{"formula": "monoclinic MgZnCd2TeSe3", "sg": "Cm", "xc": "HSE06", "remark": "doubtful: it includes the strain energy of another functional's geometry", "energy of mixing from MgZnCd2Te4 and MgZnCd2Se4 in the Cm structure [meV/atom]": 29.42}